First-principles data

crystal & symmetry & system & theory & remark & result \\
\hline
aqueous reaction in which H2O2 combined with NH3 oxidizes the silicon–silicon bond of Si(SiH3)2(OH)-SiH3 (a molecular model of silicon) & - & stepwise oxidation mechanism, with 3 additional explicit waters, etchant as a preformed complex at 1 M & LC-ωPBE-D3(BJ)/SMD//B3LYP-D4 & this method missed its lab check & Gibbs energy barrier at 25 °C (largest rise from the reactants or any minimum reached first) 71.3 kJ/mol; log10 of the Eyring rate per bond in s⁻¹ (25 °C, 1 mol/L of preassociated etchant) 0.3 \\
reaction Nb(CH3)3Cl2(g) + 3/2 Si2H6(g) → NbSi2(s) + SiCl2(g) + 3 H2(g) + 3 CH4(g) & - & - & ωB97M-V with measured sublimation enthalpies and rev-vdW-DF2's formation energy of the solid & this method missed its lab check & reaction enthalpy at 298 K -4.35 eV \\
delta-zirconium dihydride & Fm-3m & crystal structure from r2SCAN & LAK & the lattice has imaginary phonons at 295 K in one or more functionals & mean Fermi velocity 2.95 ×10⁵ m/s \\
a-InGaZnO4 (low density, 4.75 g/cc) & - & O atom (neighbours Ga at 1.83 Å (which has 4 O), Zn at 2.00 Å (3 O), In at 2.09 Å (4 O); 2.55 Å from the defect) at interstitial H (charge 0; as H on metal; nearest metals In at 1.8 Å, Ga at 3.0 Å, Ga at 3.6 Å, Zn at 3.6 Å and Zn at 4.3 Å) & r2SCAN meta-GGA & a learned potential made the glass; the structure isn't a minimum in HSE06; this form is never the stable one in HSE06 & net s spin on the atom (in its PAW sphere) 0.004 electrons; net p spin on the atom (in its PAW sphere) 0.179 electrons \\
hydroxylated α-Al2O3(0001) surface with 15.3 bridging OH groups per nm² & - & Cl atom (in Cl2HSi; bonded to Si; accepting an H bond from O; one of 2 alike) of the adsorbed product of the step O-H* + SiHCl3 → O-SiHCl2* + HCl, coverage = 0.73/nm2 & r2SCAN+rVV10 & the product may have lower forms & bond length Cl-Si 2.09 Å; hydrogen-bond length from H to its acceptor (accepted from O) 2.38 Å; height above the adsorbate-free surface's top heavy atom 2.7 Å \\
surface-bound Hf(N(CH3)2)(NH) on HfN (100), Hf/N-terminated & - & - & optB88-vdW//rev-vdW-DF2 & the same calculation in rev-vdW-DF2 missed its lab check; the program warned about an electronic state & formation energy (against Hf(s), CH4(g), NH3(g) and H2(g)) -0.82 eV \\
TiNBr3* dissociation into TiBr3* and N* on the N/Ti-terminated TiN(100) surface & - & - & r2SCAN+rVV10//rev-vdW-DF2 & this method puts whole depositions too far uphill & reaction energy (each species adsorbed separately) 2.64 eV \\
gaseous ZnEt2(PMe3) & - & name: diethyl(trimethylphosphine)zinc & ωB97M-V//ωB97X-D3(BJ) & not checked against measurements & vertical ionization energy 7.76 eV; adiabatic ionization energy 6.75 eV \\